First-principles data

Y2N (P-3m1)
functional: WC
cell volume per atom: 20.5 Å^3/atom

Be2RuH6 (Fm-3m)
functional: BLYP
formation enthalpy: 0.22 eV/atom